* cubic Au(111)/hexagonal AlN(10-10) interface: r2SCAN+rVV10 smallest cross-interface atomic separation 2.17 Å, dipole-induced potential shift at the interface 0.79 eV
* IrO2 in contact with 4H-SiC(0001): r2SCAN with HSE06 band edges (remark: this method failed its lab check) E_c − E_F at the interface 1.49 eV, E_F − E_v at the interface 1.65 eV; vs expt.: IrO2 on SiC (4H): Schottky barrier for electrons 1.64 eV (298 K, as-deposited contact, zero-bias apparent barrier, I-V)
* a-Ga0.7Ta0.3O1.8 on GaN: dielectric-dependent PBE0 (remark: a learned potential made the glass) computed insulator band gap 5.653 eV
* tetragonal ZnSnP2(110)/tetragonal AlInP2(100) [zincblende (110)] heterostructure: r2SCAN+rVV10 (remark: not checked against measurements) valence-band offset (ZnSnP2 minus AlInP2) 0.31 eV, conduction-band offset (ZnSnP2 minus AlInP2) -0.20 eV
* tetragonal NdOCl(001)/rhombohedral RbYS2(0001) heterostructure: r2SCAN+rVV10 with HSE06 band edges (remark: 4f levels left out) valence-band offset (NdOCl minus RbYS2) -5.36 eV, conduction-band offset (NdOCl minus RbYS2) -2.64 eV
* In in place of Si at the interface of NiSi2(111) on Si(111), type B, 1.95×10¹⁴ per cm²: HSE06 (remark: an idealized interface; the same calculation in r2SCAN failed its lab check) energy on the substitutional site in the interior of Si relative to the main interface site 1.02 eV, dopant energy on the Si lattice site in the third Si atomic layer from the interface, relative to the primary interface site 0.99 eV, impurity energy on the Si sublattice in the first atomic plane of NiSi2, referenced to the principal interfacial site 0.00 eV, ΔE (substituting for Si in bulk NiSi2, relative to the main interface site) 0.00 eV
* cubic BN(110) covered by hexagonal Zr5Si3(10-10): r2SCAN+rVV10 with HSE06 band edges (remark: this method failed a lab check: a barrier's change between two metals on one substrate) E_c − E_F at the interface 2.91 eV, E_F − E_v at the interface 2.88 eV
* cubic TiN(100)/orthorhombic Rh2S3(100) interface: r2SCAN+rVV10 smallest cross-interface atomic separation 2.50 Å, dipole-induced potential shift at the interface -2.20 eV
* monolayer ZrNCl on a VTe2 electrode: r2SCAN+rVV10 with HSE06 band edges (remark: this method failed a lab check: a barrier's change between two contacts, against spectra) E_c − E_F at the interface 0.30 eV, E_F − E_v at the interface 2.581 eV
* crystalline Pt3Ni on an a-ZrO2 substrate: r2SCAN (remark: a learned potential made the glass) work function Φ of the detached electrode 5.581 eV, unrelaxed W_sep 1.284 J/m²
* tetragonal HfGeO4(001) covered by cubic Pb(100): r2SCAN+rVV10 with HSE06 band edges (remark: this method failed a lab check: a barrier's change between two metals on one substrate) E_c − E_F at the interface 0.99 eV, E_F − E_v at the interface 5.25 eV
* Cu(001) on SiC(110) (zinc blende structure): r2SCAN+rVV10 with HSE06 band edges E_c − E_F at the interface 0.70 eV; vs expt.: Cu on SiC: Schottky barrier for electrons 1.3 eV (300 K, n-type; average where reported values spread)